Formula	Space group	Method	Remark	Alloy formation enthalpy from the R3m parent compounds BaTiO3 and SrTiO3 [meV per atom]
BaO6SrTi2	R3m	r²SCAN	doubtful: the cell and its end members may not have kept one structure	9.343